Compound	Space group	System	Method	Computed VBM–CBM gap [eV]
Hf₂SiGeO₈	P2/m	-	DFT-LDA	1.66
SnGeSi6	P1	P1 order with 56% unlike pairs	GGA-PBEsol	0.23